DFT results

At the HSEsol level, Zr$_2$W$_3$Ni in No. 5 (at 8 GPa) shows a density of states within about 0.2 eV of the Fermi energy of 0.593 states/eV per atom.
According to MACE-MPA-0 (machine-learned potential), Sc$_2$MnNi$_2$ in No. 71 (remark: not the ground state) has a bulk modulus K of 99 GPa.
According to GGA-PBEsol, CdPbPSb in I212121 has a density of states within about 0.2 eV of the Fermi energy of 0.114 states/eV per atom.
At the TM level, V2ReAl in P42/mmc shows a calculated bandgap energy of 0.00 eV.
At the SevenNet-0 (machine-learned potential) level, Hg2GePbP4 in I-4 shows an elastic constant C$_{44}$ of 18.25 GPa, a Poisson's ratio (Voigt–Reuss–Hill average) of 0.373, a longitudinal sound speed in the polycrystalline material of 3.417 km s⁻¹, a polycrystalline transverse sound velocity of 1.536 km s⁻¹ and a Debye temperature derived from elastic moduli of 174.2 K.
According to r²SCAN, Ti$_5$Al$_2$C$_3$ in No. 166 (+2% uniaxial strain along [11-20]) has a density of states within about 0.2 eV of the Fermi energy of 0.318 states/eV per atom, a strain energy of 5.163 meV atom⁻¹ and a uniaxial tensile stress (negative in compression) of 6.222 GPa.
According to PET-OMAD-S (machine-learned potential), Au$_8$AgSn$_2$ in No. 12 has a ΔH$_f$ of -0.04 eV atom⁻¹.
According to HSE, BaAuSn$_3$ in No. 107 has a density of states within about 0.2 eV of the Fermi energy of 0.200 states/eV per atom.
At the GGA-PBEsol level, Ba$_3$Ta$_2$CrO$_9$ in No. 164 shows an elastic constant C$_{13}$ of 110.9 GPa, an elastic constant C$_{33}$ of 310.0 GPa, an elastic constant C$_{44}$ of 109.9 GPa, a maximum spin magnetic moment on a single atom of 2.049 μB, a Poisson's ratio (Voigt–Reuss–Hill average) of 0.252 and a longitudinal sound speed in the polycrystalline material of 6.192 km s⁻¹.
At the LDA level, Ba$_2$IrPtO$_6$ in No. 225 shows a density of states within about 0.2 eV of the Fermi energy of 1.108 states/eV per atom.
According to HSE, Ca$_3$Sc$_2$O$_6$ in No. 139 has a V/N of 13.7 Å³ per atom.
At the r²SCAN level, Ag$_4$Tl$_4$S$_6$TeSe in No. 1 shows an a of 7.312 Å, a lattice constant b of 7.355 Å, a c-axis length of 8.532 Å, a volumetric mass density of 6.304 g/cm³ and an average nearest-neighbor distance of 2.567 Å.
According to MACE-MPA-0 (machine-learned potential), ordered In$_{0.8}$Ga$_{0.2}$As in No. 166 has a V/N of 22.5 Å³ per atom.
According to HSE, SrO2 in I4/mmm has an a of 3.538 Å, a c-axis length of 6.698 Å, a volumetric mass density of 4.738 g/cm³, an average nearest-neighbor distance of 1.846 Å, a shortest Sr–X distance (X in the first shell) of 2.607 Å and a longest Sr bond length in the first coordination shell of 2.616 Å. When SrO2 (I4/mmm) is measured, a = 5.03 Å (CaC2 type, larger face-centred tetragonal cell) and the density is 4.78 g/cm³ (tetragonal, 298 K).
At the r²SCAN level, Ti2NbTe4 in C2/m (remark: doubtful: it includes the strain energy of another functional's geometry) shows a ΔH$_f$ of -0.67 eV atom⁻¹.
According to r²SCAN, MnInF$_6$ in No. 166 has a V/N of 11.7 Å³ per atom.
According to r²SCAN, HfBi$_2$ in No. 62 has a density of states within about 0.4 eV of the Fermi energy of 0.282 states/eV per atom.
At the r²SCAN level, MnPt$_3$Co$_2$ in No. 25 shows a net magnetization of 1.51 μB per atom.
According to r²SCAN, Be2Ge2PSbAs2 in P1 (P1 order with 58% unlike pairs) has a total-energy difference E − E(ordered C2) of 28.10 meV atom⁻¹.
At the HSE level, InSnSb in F-43m shows a V/N of 30.7 Å³ per atom.
At the r²SCAN level, Zr$_2$Pt$_2$Se$_5$Te$_3$ in No. 6 shows a density of states within about 0.4 eV of the Fermi energy of 0.218 states/eV per atom.
According to PET-OMat-S (machine-learned potential), NaGaBi in No. 12 (+1.2% shear strain between [100] and [010]) (remark: doubtful: it relaxed to a cell whose proportions differ from the given one's by over 8%) has a strain energy of 0.080 meV atom⁻¹ and a σ$_{shear}$ of 0.074 GPa.
At the MS1 level, IrPO2F6 in Cmmm shows a maximum spin magnetic moment on a single atom of 1.271 μB.
According to rVV10, C2H12Ga2N2 in P21/c (remark: without LO-TO splitting) has an ω$_{max}$(Γ) of 3320 cm-1.